* HgMg2Te4Zn(11-20) surface in No. 156, 6.7 Å film: DFT (PBEsol) calculated minimum vertical band gap 1.883 eV